First-principles data

Task: estimate the r2SCAN result for a missing copper atom (v_Cu) in Cu2O in Pn-3m (charge state -1) (remark: such values missed their lab check, which had only other elements).
Answer: initial-state Cu 2p core-level binding-energy shift relative to the perfect crystal, averaged over 6 atoms 2.9 Å from the defect center -0.56 eV and initial-state Cu 2p core-level binding-energy shift relative to the perfect crystal, averaged over 6 atoms 3.0 Å from the defect center -0.61 eV